formula & space group & system & theory & mean outward shift of the defect site's first shell of neighbours [Å] & largest shift of a host atom [Å] \\
\hline
Mg₃Al₁₃ intermetallic & No. 38 & neutral Al-on-Mg antisite defect (AlMg) (next to 11 Al and 1 Mg), 32-atom cell & r2SCAN & -0.034 & 0.038 \\